Calculated properties

formula; space group; system; method; density of states N(E) averaged over approximately EF ± 0.2 eV [states/eV per atom]; elastic strain energy [meV atom⁻¹]; mean in-plane stress σ∥ (positive = tensile) [GPa]
C4Nb3ScY; Cm, no. 8; -1.2% (001) biaxial strain; PBEsol; 0.337; 5.566; -5.729